r2SCAN+rVV10 predicts that Pm-3m CsPbBr3(110) on Pm-3m BaSnO3(110), fit 2 has a work of separation (WoS) of 0.918 J/m^2, a shortest film–substrate distance of 2.47 angstrom and an interface dipole potential of 1.13 eV.